Calculated properties

With r²SCAN, we obtain for TiCrAlC (P3̄m1, No. 164) a magnetic moment of 0.00 μB/atom.
With r²SCAN, we obtain for Y11Fe4Ga9 (Cmmm) a magnetic moment of 0.00 μB/atom.
With r²SCAN, we obtain for KRhNp₂S₄ (Cmcm, No. 63) a magnetic moment of 0.00 μB/atom.
With r²SCAN, we obtain for BaLa4 (I4/mmm) a magnetic moment of 0.00 μB/atom.
Calculations on BaNb₅O₁₃ (Pbcm, No. 57) with r²SCAN yield a magnetic moment of 0.05 μB/atom.
Calculations on EuCu3Se3 (R-3) with r²SCAN yield a magnetic moment of 0.90 μB/atom.
With r²SCAN, we obtain for Ti₅ZnAl₃ (P6₃/mcm, No. 193) a magnetic moment of 0.00 μB/atom.
Calculations on Cu₂VSe₄ (P4̄2m, No. 111) with r2SCAN+rVV10 yield a magnetic moment of 0.00 μB/atom.
With r2SCAN+rVV10, we obtain for Rb₃U₃NpS₈ (R3̄m, No. 166) a magnetic moment of 0.80 μB/atom.
Calculations on Na₃Mn₄F₁₂ (Im3̄, No. 204) with r2SCAN+U yield a magnetic moment of 1.00 μB/atom.
Calculations on NpFeRh₂ (P4/mmm, No. 123) with r²SCAN yield a magnetic moment of 0.10 μB/atom.
With r2SCAN+rVV10, we obtain for KYMnS3 (Cmcm) a magnetic moment of 0.00 μB/atom.
Calculations on Zr₂Mn₇ (Cm, No. 8) with r²SCAN yield a magnetic moment of 0.60 μB/atom.
Calculations on CoF₃ (P4/mbm, No. 127) with r2SCAN+U yield a magnetic moment of 0.00 μB/atom.
With r²SCAN, we obtain for Hf2AgAu3 (P4mm) a magnetic moment of 0.00 μB/atom.
Calculations on Sc₅Ni (C2/m, No. 12) with r²SCAN yield a magnetic moment of 0.17 μB/atom.
With r²SCAN, we obtain for Mn₆C₂N (P3̄1m, No. 162) a magnetic moment of 1.72 μB/atom.
With r²SCAN, we obtain for NiAu₈ (I4/mmm, No. 139) a magnetic moment of 0.00 μB/atom.
With r²SCAN, we obtain for HfTi₄Ni (P4/mmm, No. 123) a magnetic moment of 0.00 μB/atom.
With r2SCAN+U, we obtain for MnAmSbO₆ (P3̄1c, No. 163) a magnetic moment of 1.00 μB/atom.
With r2SCAN+rVV10, we obtain for K₃La₃PaS₈ (R3̄m, No. 166) a magnetic moment of 0.07 μB/atom.
Calculations on Sc₂ZrAs₂ (P4/mbm, No. 127) with r²SCAN yield a magnetic moment of 0.00 μB/atom.
With r²SCAN, we obtain for Ba₈In (I4/mmm, No. 139) a magnetic moment of 0.00 μB/atom.
With r²SCAN, we obtain for RbKRuO₄ (P2₁/m, No. 11) a magnetic moment of 0.00 μB/atom.
Calculations on YbNi₄Tl (F4̄3m, No. 216) with r²SCAN yield a magnetic moment of 0.14 μB/atom.
Calculations on HfNiB₃ (Cmcm, No. 63) with r²SCAN yield a magnetic moment of 0.00 μB/atom.
Calculations on AgCo₅Se₈ (Cm, No. 8) with r²SCAN yield a magnetic moment of 0.00 μB/atom.
Calculations on RbV₅S₈ (Cm, No. 8) with r²SCAN yield a magnetic moment of 0.14 μB/atom.
Calculations on PbAc2CoO6 (P21/c) with r2SCAN+U yield a magnetic moment of 0.00 μB/atom.
With r²SCAN, we obtain for La₄Pd₂O (I4/mmm, No. 139) a magnetic moment of 0.04 μB/atom.
With r²SCAN, we obtain for VAgAu₄ (Pmmm, No. 47) a magnetic moment of 0.00 μB/atom.
With r²SCAN, we obtain for Sc8MgHf2 (C2/m) a magnetic moment of 0.00 μB/atom.